Calculated properties

1. Cs4Ag2AsP [Amm2]: r2SCAN+rVV10 calculated lowest direct bandgap 1.22 eV
2. Ta<sub>5</sub>Ru<sub>6</sub>Ge [Immm]: r²SCAN ħω_p 3.20 eV, square root of the mean-square Fermi velocity 2.72 ×10⁵ m/s, product of resistivity and mean free path 14.4 ×10⁻¹⁶ Ω m², min. plasma freq. 2.70 eV, maximum plasma frequency 3.92 eV, electrical resistivity times electron mean free path (ρ·λ) for transport along the best axis 10.0 ×10⁻¹⁶ Ω m²
3. Nb<sub>6</sub>GaSb [Pm-3]: r²SCAN volume-normalised absorption cross-section of a small spherical particle in water over 400–700 nm 11 μm²/μm³, volume-normalised absorption cross-section of a small spherical particle in water over 700–1350 nm 4.0 μm²/μm³
4. C<sub>14</sub>H<sub>14</sub>ClN [P-1]: r2SCAN+rVV10 elastic constant C<sub>24</sub> 1.3 GPa, elastic constant C<sub>25</sub> -0.2 GPa, elastic constant C<sub>26</sub> -3.0 GPa, elastic constant C<sub>34</sub> -2.8 GPa, elastic constant C<sub>35</sub> 4.2 GPa, elastic constant C<sub>36</sub> -1.3 GPa
5. Ti<sub>3</sub>Nb<sub>2</sub>In [P4/mmm]: r²SCAN In NQCC (absolute value) 165 MHz, highest In NQR frequency 27.5 MHz
6. SrLa<sub>2</sub>Ni<sub>4</sub>Ga<sub>2</sub> [C2/m]: r²SCAN electronic density of states at the Fermi level N(E<sub>F</sub>) 0.61 per eV per atom
7. ZrIr<sub>2</sub>In<sub>7</sub> [I4/mmm]: r²SCAN mean imaginary part of the interband dielectric function from 800 to 2500 nm 31
8. Y<sub>2</sub>MgRu<sub>2</sub> [Immm]: r²SCAN ρ × λ (worst axis) 23.2 ×10⁻¹⁶ Ω m²
9. Sr2NiZn2As3 [P63/mmc]: r²SCAN occupation n_4p per As atom 4.7, occupied As 4p band center relative to the Fermi level -2.60 eV
10. MoCoGa [I4mm]: r²SCAN net spin moment 0.0 μB/atom
11. Sc<sub>3</sub>Au<sub>2</sub>Zn [P-3m1]: r²SCAN V<sub>zz</sub> at the Zn nucleus -0.81 ×10²¹ V/m², η<sub>Q</sub>(Zn) 0.00, Zn NQCC (absolute value) 2.39 MHz, highest Zn NQR frequency 0.716 MHz
12. Zr<sub>5</sub>CoSb<sub>3</sub> [P6<sub>3</sub>/mcm]: r²SCAN DOS at E<sub>F</sub> with SOC 0.53 per eV per atom
13. Ce<sub>2</sub>AmN<sub>3</sub> [Immm]: r²SCAN mean Bader charge on cerium atoms 1.81 e, mean Bader charge on americium atoms 1.54 e, mean Bader charge on nitrogen atoms -1.72 e
14. Rb(H2S)(SH) [P-1]: r2SCAN+rVV10 H–S nearest-neighbor distance 1.35 Å, Rb–S nearest-neighbor distance 3.35 Å
15. Y<sub>2</sub>ScGa<sub>9</sub> [P4/mmm]: r²SCAN ρ × λ (worst axis) 11.1 ×10⁻¹⁶ Ω m²
16. Sc<sub>5</sub>Rh<sub>6</sub>In [Immm]: r²SCAN interband part of Im ε(ω) at a photon energy of 0.5 eV 101, interband part of Im ε(ω) at a photon energy of 0.75 eV 58, interband part of Im ε(ω) at a photon energy of 1 eV 47, interband part of Im ε(ω) at a photon energy of 1.25 eV 31, interband part of Im ε(ω) at a photon energy of 1.5 eV 20, interband part of Im ε(ω) at a photon energy of 2 eV 11
17. Y<sub>2</sub>CoGe<sub>4</sub> [Amm2]: r²SCAN interband part of Im ε(ω) at a photon energy of 3 eV 18, interband part of Im ε(ω) at a photon energy of 5 eV 11
18. C12H21NO3S [P21]: r2SCAN+rVV10 avg. Bader vol. (C) 8.3 Å^3, avg. Bader vol. (H) 6.4 Å^3, avg. Bader vol. (O) 17.7 Å^3, avg. Bader vol. (N) 13.6 Å^3, avg. Bader vol. (S) 15.5 Å^3
19. PdPt5 [Cmmm]: r²SCAN rigidity modulus 52.3 GPa, Young's modulus 147 GPa, Poisson's ratio ν 0.40, ρ<sub>calc</sub> 19.4 g/cm³, bulk modulus (K) 246 GPa, universal anisotropy factor A<sub>U</sub> 38
20. Li<sub>2</sub>BaPH [Cmcm]: r2SCAN+SOC valence-band spin splitting 0.00 meV, k-linear spin-splitting coefficient of the valence band 0.00 eV Å, conduction-band spin splitting 0.00 meV, k-linear conduction-band spin-splitting coefficient 0.00 eV Å
21. CaAl [I4/mmm]: r²SCAN occupation n_3p per Al atom 2.9, occupied Al 3p band center relative to the Fermi level -1.69 eV
22. PuB4 [P4/mbm]: r²SCAN rigidity modulus 170 GPa, Young's modulus 387 GPa, Poisson's ratio ν 0.14, ρ<sub>calc</sub> 9.33 g/cm³, bulk modulus (K) 179 GPa, universal anisotropy factor A<sub>U</sub> 0.12; vs observed: density = 9.36 g/cm³ (tetragonal, theoretical density)
23. Nb<sub>2</sub>MoO<sub>8</sub> [P1]: r²SCAN elastic constant C<sub>11</sub> 260 GPa, elastic constant C<sub>12</sub> 60.8 GPa, elastic constant C<sub>13</sub> 138 GPa, elastic constant C<sub>22</sub> 193 GPa, elastic constant C<sub>23</sub> 81.8 GPa, elastic constant C<sub>33</sub> 305 GPa
24. ScMg<sub>2</sub>Au<sub>3</sub> [P4/mmm]: r²SCAN calculated bandgap 0.0 eV
25. Li2CeCoO4 [I-42m]: r2SCAN+U net spin moment 0.0 μB/atom
26. U(PO<sub>4</sub>)Cl [Cmcm]: r2SCAN+U E<sub>VBM</sub> − E<sub>VBM</sub>(opposite spin) 1.00 eV, energy separation between the spin-up and spin-down conduction band minima 0.96 eV
27. antiperovskite Ni<sub>3</sub>InN: r²SCAN interband part of Im ε(ω) at a photon energy of 0.5 eV 33, interband part of Im ε(ω) at a photon energy of 0.75 eV 26, interband part of Im ε(ω) at a photon energy of 1 eV 19, interband part of Im ε(ω) at a photon energy of 1.25 eV 17, interband part of Im ε(ω) at a photon energy of 1.5 eV 16, interband part of Im ε(ω) at a photon energy of 2 eV 8.5
28. Zr3PtAl3Ge2 [P-62m]: r²SCAN average volume per atom 18 Å³/atom
29. NaSbP<sub>2</sub>S<sub>6</sub> [P2<sub>1</sub>], 121Sb Mössbauer spectroscopy: r²SCAN isomer shift at Sb nuclei (InSb standard) -6.46 mm/s, nuclear quadrupole coupling constant of antimony 7.98 mm/s, V<sub>zz</sub> at the Sb nucleus -18.2 ×10²¹ V/m², η<sub>Q</sub>(Sb) 0.10
30. antifluorite lithium telluride: r²SCAN r2SCAN band gap without spin-orbit coupling 2.94 eV
31. Pd<sub>2</sub>AgSe [Cmcm]: r²SCAN Pd 4d partial density of states at the Fermi level per eV per Pd atom 0.49, Ag 4d partial density of states at the Fermi level per eV per Ag atom 0.097, Se 4p partial density of states at the Fermi level per eV per Se atom 0.74
32. UMn<sub>4</sub>Al<sub>8</sub> [I4/mmm]: r²SCAN occupation n_3p per Al atom 2.2, occupied Al 3p band center relative to the Fermi level -3.54 eV